DFT results

compound	system	theory	remark	core-level Si 2p3/2 binding energy (from the vacuum level of the adsorbate-free surface, calibrated to one measured line) [eV]
hydroxylated (-111) surface of monoclinic HfO<sub>2</sub> with 2.3 terminal and 2.3 bridging OH groups per nm²	Si atom (bonded to 4 Cl, and to O of the surface) of intact adsorbed SiCl4, surface coverage 0.76 nm⁻²	PBEsol ΔSCF on r2SCAN+rVV10 geometries	its lab check passed, but had no case like this; at best metastable, as a reacted form is lower	108.58